crystal & space group & system & theory & remark & specific surface energy [J m-2] \\
\hline
(10-10)-oriented CaSb surface & P63/mmc, hexagonal & 8.2 Å slab & HISS & doubtful: it includes the strain energy of another functional's geometry & 0.48 \\
(11-20)-oriented LaY4Se5 surface & R-3m, rhombohedral & 8.1 Å slab & HSE06 & doubtful: it includes the strain energy of another functional's geometry & 0.89 \\
(11-20)-oriented Ba2AuO2Br surface & R-3m, rhombohedral & 8.6 Å slab & PBEsol & - & 0.48 \\
(110)-oriented FrTlCl3 surface & Fm-3m, cubic & 7.8 Å slab & HISS & doubtful: it includes the strain energy of another functional's geometry & 0.10 \\
(101)-oriented PtNi8 surface & I4/mmm, tetragonal & 12.8 Å slab & r2SCAN & - & 2.37 \\
(100)-oriented LaIrRhSb2 surface & P4/nmm, tetragonal & 9.1 Å slab & vdW-DF-cx & doubtful: it includes the strain energy of another functional's geometry & 1.17 \\
(110)-oriented Mg3IrAu2 surface & P4/mmm, tetragonal & 8.8 Å slab & r2SCAN & - & 1.29 \\
(10-10)-oriented NiNbP2 surface & P63/mmc, hexagonal & 11.6 Å slab & PBEsol & - & 2.07 \\